DFT results

SiO2 (amorphous), reaction Si-O + H2O → Si-OH + H-O of one molecule with one Si-O bond, at one 1.63 Å bond picked for a low transition state, with the attacked Si bonded to 4 O, and the leaving O to 2 Si at an angle of 117° to the bond by PBE0-D3(BJ) on r2SCAN+rVV10 geometries (remark: barely checked against measurements; a learned potential made the glass; probably about 0.2 eV too low, to judge by coupled cluster on molecules; the attacked bond doesn't fully break) -> reaction barrier measured from the free molecule and the empty glass 0.47 eV, E_act with respect to the molecule's most favorable state next to the bond 0.80 eV